Calculated properties

slab model of the orthorhombic Pca21 HfO2 (111) surface (free-standing, 8 cation layers), polarization along c, 1 F⁻ adsorbed on the positive surface and 1 O replaced by F on the negative surface per 45 Å² cell
functional: one-shot HSE06 on r²SCAN+rVV10 orbitals and geometries
remark: not checked against measurements; the k-mesh can miss a band edge
ionisation energy of the positively polarised face: 8.38 eV
VBM depth below the vacuum level of the negative polar face: 7.52 eV
electron affinity χ of the positively poled surface: 2.64 eV
E_vac − E_CBM at the negative polar face: 1.79 eV
computed bandgap (counting any surface states): 5.74 eV

slab model of the orthorhombic Pca21 Hf0.5Zr0.5O2 (101) surface (free-standing, 8 cation layers), unpassivated surfaces, +1.5% equibiaxial strain, polar direction c, Hf and Zr ordered in alternate layers
functional: HSE06 on r²SCAN+rVV10 geometries
remark: this method missed its lab check; it may have no barrier to the lower form; only metastable; the k-mesh can miss a band edge
bulk-referenced ionization potential of the positively polarized surface: 6.34 eV
ionization energy from the bulk VBM at the negative polar surface: 8.08 eV

slab model of the orthorhombic Pca21 ZrO2 (011) surface (free-standing, 8 cation layers), polar c axis, 1×2 supercell, 3 F⁻ adsorbed on the positive surface and as many O replaced by F on the negative surface per 76 Å² cell
functional: r²SCAN+rVV10
remark: not checked against measurements; it may have no barrier to the lower form; only metastable; the k-mesh can miss a band edge
ionisation energy of the positively polarised face: 7.30 eV
VBM depth below the vacuum level of the negative polar face: 6.87 eV
electron affinity χ of the positively poled surface: 3.33 eV
E_vac − E_CBM at the negative polar face: 2.90 eV
computed bandgap (counting any surface states): 3.96 eV